DFT results

According to r²SCAN, SnSiO₄ (C222₁, No. 20) (remark: doubtful) has a hole effective mass (harmonic mean over directions) of 3.936 m_0. At the rev-vdW-DF2 level, Ga₇PSb₆ (I4̄m2, No. 119) (remark: doubtful: it includes the strain energy of another functional's geometry) shows an E_form of -0.13 eV/atom. At the r²SCAN+D3(BJ) level, rhombohedral bismuth(III) telluride (-3.6% strain along [11̄00], no Poisson relaxation) shows an E_strain of 10.60 meV/atom and a longitudinal stress in uniaxial tension (+) or compression (−) of -2.790 GPa. At the LDA level, Ga₃BP₄ (Amm2, No. 38) shows a calculated minimum vertical band gap of 0.824 eV. At the r²SCAN+D3(BJ) level, P₂SSe₂ (C2/m, No. 12) (remark: doubtful) shows a m_e* of 0.32 m_0. According to r²SCAN+D3(BJ), InAl₂Te₃ (C2/m, No. 12) has a m_e* of 0.41 m_0. According to AM05, Sc2Ir (I4/mmm) has an electronic DOS in a window of about ±0.2 eV centered on the Fermi energy of 0.981 states/eV per atom and an average Fermi velocity of 3.052 10⁵ m/s. According to PBEsol, LuSc₂InN₄ (I4/mmm, No. 139) has a mean atomic volume of 12.1 A^3/atom. According to HSEsol, ZrFeRhGa (F4̄3m, No. 216) ((001) plane strained biaxially by -0.75%) has a lowest zone-centre optic mode frequency (negative when imaginary) of 199.2 cm-1. At the MS-PBEl level, K₂TlAsBr₆ (R3, No. 146) shows a calculated minimum vertical band gap of 2.135 eV. At the PBEsol level, Na₂LiCe₃S₆ (C2/m, No. 12) shows a Γ-point frequency of the computational cell's topmost phonon branch of 251.9 cm-1, a maximum atom-resolved spin moment of 0.875 Bohr magnetons and a mixing energy relative to NaCeS₂ and LiCeS₂ in the R3̄m structure of 8.617 meV/atom. According to LDA, Ta₄GeSi₇ (Pmm2, No. 25) has an electronic DOS in a window of about ±0.4 eV centered on the Fermi energy of 0.285 states/eV per atom. According to PBEsol, aluminum (Pm3̄n, No. 223) has a lowest zone-centre optic mode frequency (negative when imaginary) of 108.9 cm-1. At the MS1 level, ZrTa₂Nb₃ (P4/mmm, No. 123) shows a mean atomic volume of 18.6 A^3/atom. At the rVV10 level, Al₄Se₃S₃ (Cm, No. 8) (under uniaxial strain of +0.5% in the [001] direction) shows a mean atomic volume of 22.0 A^3/atom. According to PET-OMat-S+D3(BJ) (machine-learned potential), Mg₂Zn₃O₅ (I4̄m2, No. 119) (remark: without LO-TO splitting) has a maximum zone-center phonon frequency (no LO-TO splitting) of 613 cm-1. At the PET-MAD-S 1.6 (machine-learned potential) level, CuAgHgSnS₄ (I4̄, No. 82) (under biaxial strain of +2.25% in the (001) plane, other dimensions fixed) shows a lowest zone-centre optic mode frequency (negative when imaginary) of 39.00 cm-1. At the optB88-vdW level, MoSeTe (P-3m1) shows a mean atomic volume of 23.4 A^3/atom. According to MS1, Cd4SSe2Te (R3m) has a mean atomic volume of 29.7 A^3/atom. At the HISS level, AlHf₂Ti (P4/mmm, No. 123) (at the lattice parameters of HgHf₂Ti) shows a calculated band gap of 0.00 eV. According to mBEEF, A-type yttrium(III) oxide (under biaxial strain of +2.4% in the (0001) plane, other dimensions fixed) has a calculated minimum vertical band gap of 5.035 eV. In the lab, unstrained Y2O3 (Ia-3) shows a band gap of 5.6 eV (approximate value). According to r²SCAN, Ge₄C (C2/m, No. 12) has a crystallographic density D_x of 5.580 g/cc, a mean distance to the closest neighbouring atom of 2.108 Å, a lattice parameter a of 19.21 Å, a b lattice parameter of 3.687 Å, a cell length c of 5.277 Å and a lattice angle β of the conventional cell of 105.5 °. At the PET-MAD-S 1.6 (machine-learned potential) level, SnHgBe₂Te₄ (P3m1, No. 156) shows a mean atomic volume of 29.9 A^3/atom. At the r²SCAN level, tantalum monoxide (P4/nmm, No. 129) (at the lattice parameters of VO) (remark: without LO-TO splitting) shows a maximum zone-center phonon frequency (no LO-TO splitting) of 690 cm-1. According to GW (G0W0@HSE06), delafossite AgAlO2 (R-3m) (+1.5% biaxial strain in the (10-10) plane, other dimensions held) has a calculated minimum vertical band gap of 4.430 eV. According to DD-RSH-CAM, 3R-molybdenum(IV) sulfide (R3m, No. 160) has a calculated minimum vertical band gap of 2.188 eV. At the Stillinger-Weber (force field) level, Zn₂Hg₂SeTe₃ (P3m1, No. 156) ((101̄0) plane strained biaxially by -2.4%) (remark: without LO-TO splitting) shows a maximum zone-center phonon frequency (no LO-TO splitting) of 279 cm-1. According to PBEsol, Mg2Cd2HgSeTe4 (Cm) (-1% biaxial strain in the (010) plane) has a lowest zone-centre optic mode frequency (negative when imaginary) of 21.62 cm-1. At the PET-OMat-S (machine-learned potential) level, Co2PdPtNi8 (C2/m) shows a Hill-averaged shear modulus G_H of 90.76 GPa, a Hill Young's modulus E_H of 233.9 GPa, a Γ-point frequency of the computational cell's topmost phonon branch of 277.8 cm-1, a mixing energy relative to CoPdNi₄ and CoPtNi₄ in the Cmmm structure of -2.048 meV/atom, a Poisson's ratio (Hill) of 0.289 and a polycrystalline longitudinal elastic wave velocity v_l of 5.380 km s⁻¹. According to MACE-MPA-0+D3(BJ) (machine-learned potential), orthorhombic AgCNS (under biaxial strain of -3% in the (001) plane, other dimensions fixed) has an E_strain of 8.377 meV/atom and an avg. in-plane stress (+ = tension) of -2.359 GPa. At the PBEsol level, LiZn₂ScO₄ (I4̄2m, No. 121) shows a static k value of 8.5. According to LDA, Sr₆TiO₈ (Fm3̄m, No. 225) has a calculated band gap of 3.19 eV.